With r2SCAN+rVV10, we obtain for a cation-ordered rock-salt Li3NbO4(110)/cubic ErAuSn(110) stack an interfacial work of separation of 1.50 J/m², a d_min (film–substrate) of 2.18 angstrom and an interfacial dipole of -1.26 eV.

With r2SCAN+rVV10, we obtain for F-43m ZnTe(110) on P63/mmc GaS(0001) an interfacial work of separation of 0.17 J/m², a d_min (film–substrate) of 3.72 angstrom and an interfacial dipole of 0.03 eV.

Calculations on an orthorhombic IrSi(011)/orthorhombic NbB(111) stack with r2SCAN+rVV10 yield an interfacial work of separation of 3.88 J/m², a d_min (film–substrate) of 2.08 angstrom and a Φ(IrSi) − Φ(NbB) of 0.63 eV.

Calculations on a Cu3Au-type PaIr3(110)/tetragonal AlInP2(100) [zincblende (110)] stack with r2SCAN+rVV10 (remark: this method failed a lab check: work of separation) yield an interfacial work of separation of 3.62 J/m².

Calculations on a tetragonal TiAl3(001)/orthorhombic BaNb2O6(021) stack with r2SCAN+rVV10 (remark: this method failed a lab check: work of separation) yield an interfacial work of separation of 1.06 J/m².

With r2SCAN+rVV10, we obtain for Sc(0001) on Ta2C(01−11) (anti-CdI2 structure) an interfacial work of separation of 3.62 J/m², an adhesion energy Wad (capped at twice the metal's surface energy) of 3.00 J/m², an equilibrium wetting angle θeq of 0 ° and an interface distance d_int of 2.32 angstrom.

With r2SCAN+rVV10, we obtain for a hexagonal Zr(0001)/tetragonal AgYTe2(100) stack (remark: this method failed a lab check: work of separation) an interfacial work of separation of 2.01 J/m².

With r2SCAN+rVV10, we obtain for a cubic TiIr3(110)/orthorhombic LaFeO3(100) stack (remark: this method failed a lab check: work of separation) an interfacial work of separation of 2.50 J/m².

Calculations on Sb(0001) on a BaWO4(101) (scheelite type) substrate with r2SCAN+rVV10 (remark: this method failed a lab check: a work of adhesion's change between two substrates) yield an interfacial work of separation of 0.24 J/m² and an adhesion energy Wad (capped at twice the metal's surface energy) of 0.24 J/m².

Calculations on a tetragonal ZnGa2Se4(001)/tetragonal RbAgO(110) stack with r2SCAN+rVV10 yield an interfacial work of separation of 0.87 J/m², a d_min (film–substrate) of 1.82 angstrom and an interfacial dipole of 2.82 eV.

Calculations on I4/mmm Li2CN2(100) on P42/mnm SnO2(110) with r2SCAN+rVV10 yield an interfacial work of separation of 1.13 J/m², a d_min (film–substrate) of 2.05 angstrom and an interfacial dipole of -1.60 eV.

With r2SCAN+rVV10, we obtain for a rhombohedral Ni3Se2(01-12)/cubic InP(110) stack (remark: this method failed a lab check: work of separation) an interfacial work of separation of 1.23 J/m².

With r2SCAN+rVV10, we obtain for Fm-3m ErSb(100) on I4/mmm WSi2(001) an interfacial work of separation of 1.62 J/m², a d_min (film–substrate) of 2.66 angstrom and a Φ(ErSb) − Φ(WSi2) of -0.45 eV.

Calculations on a hexagonal WC(10-10)/tetragonal ZnGeAs2(100) stack with r2SCAN+rVV10 (remark: this method failed a lab check: work of separation) yield an interfacial work of separation of 1.75 J/m².

With r2SCAN+rVV10, we obtain for a tetragonal SnO(001)/rhombohedral KLaO2(10-14) stack an interfacial work of separation of 0.30 J/m², a d_min (film–substrate) of 3.63 angstrom and an interfacial dipole of 0.27 eV.

Calculations on a cubic MgAg(111)/rhombohedral NaYS2(0001) stack with r2SCAN+rVV10 (remark: this method failed a lab check: work of separation) yield an interfacial work of separation of 0.76 J/m².

Calculations on a rutile IrO2(100)/tetragonal BaSrTi2O6(100) [perovskite (110)] stack with r2SCAN+rVV10 (remark: this method failed a lab check: work of separation) yield an interfacial work of separation of 2.66 J/m².

Calculations on a cubic LaAlO3(100)/orthorhombic Na2S5(011) stack with r2SCAN+rVV10 yield an interfacial work of separation of 0.90 J/m², a d_min (film–substrate) of 2.44 angstrom and an interfacial dipole of -0.53 eV.

Calculations on P4/mmm TaRu(101) on Fm-3m ScSb(100) with r2SCAN+rVV10 yield an interfacial work of separation of 2.46 J/m², a d_min (film–substrate) of 2.58 angstrom and a Φ(TaRu) − Φ(ScSb) of 0.32 eV.

With r2SCAN+rVV10, we obtain for an ilmenite-type CaSnO3(10-14)/tetragonal AlGaAs2(112) [zincblende (110)] stack an interfacial work of separation of 1.56 J/m², a d_min (film–substrate) of 1.80 angstrom and an interfacial dipole of -0.70 eV.

With r2SCAN+rVV10, we obtain for I4/mcm Cr5B3(101) on P21/m HfSe3(001) (remark: this method failed a lab check: work of separation) an interfacial work of separation of 2.24 J/m².

With r2SCAN+rVV10, we obtain for Rh(111) on a BaWO4(001) (scheelite type) substrate (remark: this method failed a lab check: a work of adhesion's change between two substrates) an interfacial work of separation of 0.85 J/m², an adhesion energy Wad (capped at twice the metal's surface energy) of 0.85 J/m² and an equilibrium wetting angle θeq of 133 °.

With r2SCAN+rVV10, we obtain for P63/mmc Tm(10-10) on Fd-3m YNi2(100) an interfacial work of separation of 3.07 J/m², a d_min (film–substrate) of 2.40 angstrom and a Φ(Tm) − Φ(YNi2) of -0.42 eV.

Calculations on a hexagonal MoSe2(0001)/tetragonal GeO2(100) stack with r2SCAN+rVV10 yield an interfacial work of separation of 0.32 J/m², a d_min (film–substrate) of 3.17 angstrom and an interfacial dipole of -0.45 eV.